DFT results

- Al in Fm-3m, free-standing 0.69 nm thick (111) film, 3 layers of atoms, upper face decorated with ordered oxygen adatoms (7.3 nm⁻²), J ∥ [1-21], T = 300 K: RPBE on rescaled r2SCAN geometries (remark: not checked against measurements) ratio to the clean film's ballistic conductance (along the same crystal direction) 0.541
- CuAl2 in I4/mcm, free-standing 1.12 nm thick (101) film, 18 atomic planes, both sides ending in Al 0.34 Å above the adjacent Cu plane as cut, ordered H overlayer adsorbed on the upper side at 4.3 atoms nm⁻², current in the [010] direction at 300 K: RPBE on rescaled r2SCAN geometries (remark: not checked against measurements; for the clean film: partly reconstructed from the ideal cut) ratio to the clean film's ballistic conductance (along the same crystal direction) 0.858